DFT results

- Ag2HfO5Si (space group Pna21): r2SCAN magnetic moment 0.00 μB/atom